Simulation summary

[PET-OMAD-S (machine-learned potential)] orthorhombic Nb₁₂Ta₃Mo [Amm2]: ΔHf = -0.01 eV per atom
[PBEsol] Pt16BiSb [C2/m]: ΔHf = -0.04 eV per atom
[optPBE-vdW] tetragonal BaPt₄Si₄ [I4/m] (remark: doubtful: it includes the strain energy of another functional's geometry): ΔHf = -0.75 eV per atom
[rev-vdW-DF2] LiTlHgTe2 [C2/m] (remark: doubtful: it includes the strain energy of another functional's geometry): ΔHf = -0.41 eV per atom
[HSE06] Pd6Ge2As [P-62m] (remark: doubtful: it includes the strain energy of another functional's geometry): ΔHf = -0.68 eV per atom
[r2SCAN+SOC] tetragonal Ti₂PdSi₂ [P4/mbm]: ΔHf = -0.81 eV per atom
[SevenNet-0 (machine-learned potential)] tetragonal Nb₅Mo₃ [P4/mmm]: ΔHf = -0.18 eV per atom
[HSE06] Mg3CdTa2Pd18 [I4mm] (remark: doubtful: it includes the strain energy of another functional's geometry): ΔHf = -0.62 eV per atom
[r²SCAN] orthorhombic Mo₂Si₃C₅ [Imm2]: ΔHf = 0.25 eV per atom
[HSE06] Cs2Rb2RhO4 [Cm]: ΔHf = -1.13 eV per atom
[HSE06] monoclinic Mg₇Zn₂Al₂ [C2/m] (remark: doubtful: it includes the strain energy of another functional's geometry): ΔHf = 0.00 eV per atom
[r2SCAN+D3(BJ)+SOC] Bi5SbS3Te6 [Cm], sheet, 1 layer: ΔHf = -0.14 eV per atom
[MACE-MPA-0 (machine-learned potential)] monoclinic Sc₃Zn₇Ga₂ [C2/m]: ΔHf = -0.29 eV per atom
[r²SCAN] monoclinic NbMoAs₄ [P2/m]: ΔHf = -0.44 eV per atom
[vdW-DF3-opt1] tetragonal BaMgAu [P4/nmm] (remark: doubtful: it includes the strain energy of another functional's geometry): ΔHf = -0.57 eV per atom
[r²SCAN] Ru4FeGa5 [P4/mmm] (remark: doubtful: it includes the strain energy of another functional's geometry): ΔHf = -0.26 eV per atom